First-principles data

CuAgO [F-43m] by PBE → cell volume per atom 13.9 Å3/atom
PtZrTiS6, 2D sheet by HSE06 → calculated min. direct gap 1.958 eV